Calculated properties

We ran DFT (r2SCAN) on monoclinic ordered Cs1.25Rb0.75Pt [Pm, monoclinic] and found that its magnetization M is 0.00 μB per atom. We ran r2SCAN+rVV10 on monoclinic barium dihydroxide [P2_1, monoclinic] and found that its magnetization M is 0.00 μB per atom.